RPBE//rev-vdW-DF2 run on breakdown of CH2CH(CH2)O already adsorbed on molybdenum (110) into CH2CHO* and CH2* finished: activation barrier from the adsorbed reactant = 0.47 eV
RPBE//rev-vdW-DF2 run on CCHCHCHC(C)CHC* → CCHC(C)CHCCHC* + H* on Ru(10-11) finished: activation barrier from the adsorbed reactant = 0.92 eV